| Formula | Space group | Theory | Result |
|---|---|---|---|
| Mg6AuGa2 | Immm | DFT-r2SCAN | formation energy -0.21 eV/atom |
| cesium barium neptunium oxide (Cs₄BaNp₃O₁₂) | Im3̄m | r2SCAN+U | formation energy -2.77 eV/atom |
| Sn(OH)Cl | C2/m | r2SCAN+rVV10 | mean Bader basin volume (Sn) 22.3 Å³; mean Bader basin volume (O) 13.9 Å³; mean Bader basin volume (H) 2.4 Å³; mean Bader basin volume (Cl) 29.8 Å³ |
| RaNb2O6 | P21/c | DFT-r2SCAN | distance to the next valence band 0.00 eV |